Computed values

formula	system	theory	remark	result
adsorbate-free buckled-dimer Si(100)-p(2×2) surface	one impact of a neutral 25 eV H atom, incident perpendicular to a 0 K slab, targeted 0.1 Å from the uppermost Si atom, undeflected path passing 0.10 Å from a top Si atom and 1.82 Å from one 1.4 Å below the top	r²SCAN+rVV10 on r²SCAN geometries	not checked against measurements; the pseudopotentials make the closest collision's repulsion too low; one trajectory, not a mean; too near zero to tell its sign	ΔE from the pre-impact slab and free projectile to the relaxed slab and everything that left it, at rest -0.01 eV
HfO<sub>2</sub>(-111) (monoclinic, fluorinated, 18.3 F/nm²)	one impact of a neutral 50 eV Ar atom, incident along the normal, on a line that passes 1.14 Å from F 1.0 Å above the top and 1.30 Å from Hf 0.5 Å below the top, slab at 0 K	r²SCAN+rVV10 on r²SCAN geometries	not checked against measurements; one trajectory, not a mean	lasting energy change (of the relaxed slab holding the Ar and whatever left it, at rest, over the untouched slab and the free projectile) 7.51 eV